Calculated properties

tetragonal Ni6HfSb (P4/mmm), neutral Sb vacancy, 32-site supercell
functional: HISS
mean density of states in a window of roughly ±0.4 eV centred on E_F: 0.304 states/eV per atom